| Crystal | Symmetry | Case | Method | Remark | Result |
|---|---|---|---|---|---|
| B8 aluminium arsenide | - | Bi substituting for Al, 1/18 substitution | r²SCAN | doubtful | density of states within about 0.4 eV of the Fermi level 0.182 states/eV per atom |
| Pd₃Cu₁₃ | No. 38 | neutral Cu_Pd (next to 11 Cu and 1 Pd), 32-atom simulation cell | r²SCAN | - | density of states within about 0.4 eV of the Fermi level 0.287 states/eV per atom |
| Ba2LaRuS6 | Fm-3m | - | SOGGA | not the ground state | density of states within about 0.4 eV of the Fermi level 0.931 states/eV per atom; largest spin moment on one atom 0.000 μB |
| HfTiMoPd | No. 99 | - | DFT-LDA | - | density of states within about 0.4 eV of the Fermi level 0.726 states/eV per atom |
| Sc₃CoAl₃Sn₂ | No. 157 | Ga_Al, 1 out of 9 | rev-vdW-DF2 | - | density of states within about 0.4 eV of the Fermi level 0.461 states/eV per atom |
| Nb₂TaMo₅W | No. 8 | - | HISS | - | density of states within about 0.4 eV of the Fermi level 0.402 states/eV per atom |
| Sc₂PTe₂ | - | Cl_Te in a sheet, 7.14% Cl doping | HSE | - | density of states within about 0.4 eV of the Fermi level 0.298 states/eV per atom |
| RbWCl6 | R-3m | Mn substituting for W, 1 in 4 | r²SCAN | doubtful: the cells may be in different spin or electronic states, so their differences needn't come from the stated change | density of states within about 0.4 eV of the Fermi level 0.237 states/eV per atom |